Formula & Case & Functional & Remark & Result \\
\hline
Al substituting for Cu at the (211) twin boundary in θ-CuAl$_2$ & one antisite atom per 0.74 nm² & r2SCAN & not checked against measurements & Rice-Wang change in the work of separation per antisite atom (negative if embrittling) (antisite atom at its most stable site on either fracture surface) -0.24 eV; change in the work of separation per area (antisite atom at its most stable site on either fracture surface) -0.05 J/m²; free-surface segregation energy from a substitutional site in bulk CuAl2 (negative if bound) (antisite atom at its most stable site on either fracture surface) -0.63 eV \\
Al_Ni substitutional defect at the coincidence-site interface of NiAl(110) and Ta-terminated WC-structured TaN(0001) & one antisite atom per 1.51 nm², matched at 13:20 surface cells, rotated by 16.1°, TaN strained by 1.5% and -0.6% & r2SCAN & this method missed its lab check; an idealized interface, with no sites tried inside the TaN; the host has moments that may be an artifact; the conductor would break within itself first & Rice-Wang change in the work of separation per antisite atom (negative if embrittling) (antisite atom on the NiAl fracture surface) -0.30 eV; change in the work of separation per area (antisite atom on the NiAl fracture surface) -0.03 J/m² \\
Al_Ru substitutional defect at the coincidence-site interface of RuAl(110) and TiN(111) with N termination of TiN & one antisite atom per 1.64 nm², matched at 13:21 surface cells, rotated by 11.3°, TiN strained by 1.7% and -1.2% & r2SCAN & this method missed its lab check; an idealized interface, with no sites tried inside the TiN; the host has moments that may be an artifact & Rice-Wang change in the work of separation per antisite atom (negative if embrittling) (antisite atom on the RuAl fracture surface) 0.25 eV; change in the work of separation per area (antisite atom on the RuAl fracture surface) 0.02 J/m² \\
Si substituting for Co at the coincidence interface of B20 CoSi(001) with Ti(0001) & one antisite atom per 1.15 nm², matched at 6:15 surface cells, rotated by 0°, Ti strained by 3.4% and -0.5% & PBEsol & the same calculation in r2SCAN missed its lab check; an idealized interface, with no sites tried inside the Ti; the partner has distorted; a lower, rearranged form isn't counted; the interface was relaxed in a higher electronic state; the conductor would break within itself first & Rice-Wang change in the work of separation per antisite atom (negative if embrittling) (antisite atom on the Ti fracture surface) -0.67 eV \\
Co in place of Si at the Σ = 5 (310) symmetric tilt grain boundary (tilt axis [001]) in fluorite CoSi$_2$ & one antisite atom per 0.89 nm² & RPBE & not checked against measurements; the host has moments that may be an artifact; the fracture surfaces are metastable & Rice-Wang change in the work of separation per antisite atom (negative if embrittling) (antisite atom at its most stable site on either fracture surface) -0.66 eV \\
Ni substituting for Si at the coincidence interface of Si-terminated NiSi2(111) with Ti-terminated TiN(111) & one antisite atom per 0.88 nm², matched at 7:12 surface cells, rotated by 10.9°, TiN strained by -2.8% and -2.8% & RPBE & the same calculation in r2SCAN missed its lab check; an idealized interface, with no sites tried inside the TiN; the conductor would break within itself first & Rice-Wang change in the work of separation per antisite atom (negative if embrittling) (antisite atom on the NiSi2 fracture surface) 0.02 eV \\
silicon substituted for nickel at the (011) twin boundary in MnP-structured NiSi & one antisite atom per 0.66 nm² & r2SCAN & not checked against measurements & Rice-Wang change in the work of separation per antisite atom (negative if embrittling) (antisite atom at its most stable site on either fracture surface) -1.32 eV; change in the work of separation per area (antisite atom at its most stable site on either fracture surface) -0.32 J/m²; free-surface segregation energy from a substitutional site in bulk NiSi (negative if bound) (antisite atom at its most stable site on either fracture surface) -1.69 eV \\
Al substituting for Rh at the Σ3 (112)[1$\bar{1}$0] symmetric tilt grain boundary in RhAl with the CsCl structure & one antisite atom per 0.87 nm² & r2SCAN & not checked against measurements & Rice-Wang change in the work of separation per antisite atom (negative if embrittling) (antisite atom at its most stable site on either fracture surface) -1.57 eV; change in the work of separation per area (antisite atom at its most stable site on either fracture surface) -0.29 J/m²; free-surface segregation energy from a substitutional site in bulk RhAl (negative if bound) (antisite atom at its most stable site on either fracture surface) -2.87 eV \\
Mo-site Si at the commensurate tetragonal MoSi$_2$(110)/TiN(111) heterointerface, N-terminated on the TiN side & one antisite atom per 0.71 nm², matched at 4:9 surface cells, rotated by 0.1°, TiN strained by 0.9% and 0.6% & RPBE & the same calculation in r2SCAN missed its lab check; an idealized interface, with no sites tried inside the TiN; the fracture surfaces are metastable & Rice-Wang change in the work of separation per antisite atom (negative if embrittling) (antisite atom on the MoSi2 fracture surface) -1.88 eV \\
Ru substituting for Al at the Σ3 (112)[1$\bar{1}$0] symmetric tilt grain boundary in RuAl with the CsCl structure & one antisite atom per 0.87 nm² & PBEsol & not checked against measurements & Rice-Wang change in the work of separation per antisite atom (negative if embrittling) (antisite atom left where the cleavage finds it) 0.96 eV \\
Cu substituting for Al at the coincidence interface of Al-terminated θ-CuAl2(001) with Ti(0001) & one antisite atom per 1.08 nm², matched at 3:15 surface cells, rotated by 15°, Ti strained by 0.1% and -3.6% & PBEsol & the same calculation in r2SCAN missed its lab check; an idealized interface, with no sites tried inside the Ti; the partner has distorted; the interface was relaxed in a higher electronic state; the conductor would break within itself first & Rice-Wang change in the work of separation per antisite atom (negative if embrittling) (antisite atom on the Ti fracture surface) 0.61 eV \\
Ni replacing Al at the coincidence interface between NiAl(110) and Ru(0001) & one antisite atom per 0.93 nm², matched at 8:15 surface cells, rotated by 30°, Ru strained by -0.2% and -2.2% & PBEsol & the same calculation in r2SCAN missed its lab check; an idealized interface, with no sites tried inside the Ru; the conductor would break within itself first & Rice-Wang change in the work of separation per antisite atom (negative if embrittling) (antisite atom on the NiAl fracture surface) 0.23 eV \\
Ti on the Si site at the (101) twin boundary in C54 TiSi$_2$ & one antisite atom per 0.80 nm², with a the shortest axis and c the longest & RPBE & not checked against measurements & Rice-Wang change in the work of separation per antisite atom (negative if embrittling) (antisite atom left where the cleavage finds it) -0.72 eV \\
Al substituting for Cu at the coincidence interface of Al-terminated θ-CuAl2(001) with TiN(001) & one antisite atom per 0.72 nm², matched at 1:4 surface cells, rotated by 0°, TiN strained by 0.3% and 0.3% & PBEsol & the same calculation in r2SCAN missed its lab check; an idealized interface, with no sites tried inside the TiN & Rice-Wang change in the work of separation per antisite atom (negative if embrittling) (antisite atom on the CuAl2 fracture surface) -0.25 eV \\
Al substituting for Sc at the Σ5 (210)[001] symmetric tilt grain boundary in L1_2-Al$_3$Sc & one antisite atom per 1.12 nm² & r2SCAN & not checked against measurements & Rice-Wang change in the work of separation per antisite atom (negative if embrittling) (antisite atom left where the cleavage finds it) -0.10 eV; change in the work of separation per area (antisite atom left where the cleavage finds it) -0.01 J/m²; free-surface segregation energy from a substitutional site in bulk Al3Sc (negative if bound) (antisite atom left where the cleavage finds it) -0.55 eV \\